Simulation summary

* CsHS [I4/m], Bi substituting for S, 1 in 8: r²SCAN lattice constant a 8.502 Å, cell length c 9.247 Å, average nearest-neighbor distance at the doped site 1.826 Å, ΔV/V (per-atom volumes) 5.828 %
* BaMg2O3 [Immm], Br substituting for O (6-fold site), 16.7% Br: r²SCAN lattice constant a 3.639 Å, b-axis lattice constant 4.453 Å, cell length c 11.43 Å, average distance from the dopant site to its 2 nearest neighbors 2.559 Å, ΔV/V (per-atom volumes) 16.70 %
* V5Ge [Cmmm]: MACE-MPA-0 (machine-learned potential) (remark: without LO-TO splitting) highest optical phonon frequency at Γ 235 cm⁻¹
* Li2ZrCoCu2Al3 [Amm2]: PBEsol density of states N(E) averaged over approximately EF ± 0.4 eV 0.554 states/eV per atom
* ordered Si0.5Ge0.5 [R3], Mg_Si (site 3 of 4), 1-in-24 replacement: PBEsol ΔE_sub 1.5 eV
* Mg3TiTa3N8 (magnesium titanium tantalum nitride) [R-3m], neutral Mg_i, vs. pure elements, 30 atoms/cell: HSE06 (remark: doubtful: it includes the strain energy of another functional's geometry) formation energy E_f -2.3 eV
* intermetallic Ti3W2Rh [P4/mmm]: PBEsol density of states N(E) averaged over approximately EF ± 0.4 eV 0.952 states/eV per atom
* intermetallic CaPt4Al6 [P-6m2], In_Al (5-fold site), 1-in-18 replacement: r²SCAN density of states N(E) averaged over approximately EF ± 0.4 eV 0.338 states/eV per atom